First-principles data

Q: What does DD-PBE0 on HSE06 geometries give for the Nb-vacancy pair (Nb_Sn–V_Sn) in rutile tin dioxide [#136] (charge -2, spin 1/2, about C1 symmetry, nucleus: Sn with 6 O at 1.94 to 2.10 Å, 4.73 Å from the atom with the most spin) (remark: the isotropic part lacks core polarization)?
A: The isotropic component of the tin-119 hyperfine tensor is 12.9 MHz and the anisotropic part (A∥ − a)/2 of the ¹¹⁹Sn hyperfine interaction is -1.12 MHz.